| Crystal | System | Theory | Remark | Total electron-impact ionization cross section at 10 eV [Å²] | Total electron-impact ionization cross section at 12 eV [Å²] | Total electron-impact ionization cross section at 15 eV [Å²] | Total electron-impact ionization cross section at 20 eV [Å²] | Total electron-impact ionization cross section at 30 eV [Å²] | Total electron-impact ionization cross section at 50 eV [Å²] |
|---|---|---|---|---|---|---|---|---|---|
| gaseous Mo(NtBu)2(OH)2 | name: bis(tert-butylimido)dihydroxomolybdenum | binary-encounter-Bethe (BEB) theory on Hartree-Fock orbitals with an ωB97M-V threshold | not checked against measurements; Hartree-Fock's electronic state may differ from DFT's | 0.221 | 0.873 | 2.88 | 9.41 | 19.7 | 28.9 |
| gaseous SbH2(OMe) | name: dihydrido(methoxo)antimony | binary-encounter-Bethe (BEB) theory on Hartree-Fock orbitals with an ωB97M-V threshold | not checked against measurements | 0.0261 | 0.470 | 1.60 | 3.64 | 6.62 | 8.86 |
| gaseous ZrFCl2 | name: dichlorofluorozirconium | binary-encounter-Bethe (BEB) theory on Hartree-Fock orbitals with an ωB97M-V threshold | not checked against measurements; Hartree-Fock's electronic state may differ from DFT's | 0.207 | 0.417 | 1.41 | 3.94 | 7.33 | 10.1 |
| gaseous SBr | name: sulfur monobromide | binary-encounter-Bethe (BEB) theory on Hartree-Fock orbitals with an ωB97M-V threshold | not checked against measurements | 0.0488 | 0.454 | 1.48 | 3.42 | 5.69 | 7.27 |